DFT results

Crystal & Method & Remark & Thermodynamic energy threshold E_thr at 0 K [eV] \\
\hline
gas-phase electron-impact dissociative ionization e + PdOBr → PdBr⁺ + O + 2e & PBE0-D3(BJ)//ωB97X-D3(BJ) & not checked against measurements & 11.71 \\
the gas-phase dissociative ionization e⁻ + ZnCl(OMe) → ZnCl + OCH3⁺ (rearranged) + 2 e⁻ & B2GP-PLYP-D3(BJ)//ωB97X-D3(BJ) & not checked against measurements & 10.66 \\
the gas-phase ion-pair formation e⁻ + WH2F → WH2⁺ (rearranged) + F⁻ + e⁻ & PBE0-D3(BJ)//ωB97X-D3(BJ) & not checked against measurements & 10.79 \\
gas-phase dissociative electron attachment e⁻ + Te(iPr)F → Te(iPr)⁻ + F & CCSD(T)//ωB97X-D3(BJ) & not checked against measurements & 1.83 \\